Calculated properties

## InAs (F-43m), antiphase boundary on (110), after sliding sideways from the ideal structure, with 2×10²⁰ free holes per cm³
DFT-r2SCAN results
remark: not checked against measurements
fault energy per unit area: 416 mJ/m²